DFT results

With r²SCAN, we obtain for the (103) surface of BaMg2Pt2 (I4/mmm) (ending in Mg over Pt) a work function φ of 3.1 eV.